Calculations on ZrSc2N3 (space group Immm) with PBE (remark: doubtful: it includes the strain energy of another functional's geometry) yield a ZrN–ScN mixing energy (Fm-3m endmembers as reference) of -47.47 meV/atom.